| Crystal | Functional | Highest stable charge [e] | Lowest stable charge [e] |
|---|---|---|---|
| Cu substitutional at the Ga site of freestanding single-layer GaS | dielectric-dependent range-separated hybrid r2SCAN | 1 | -2 |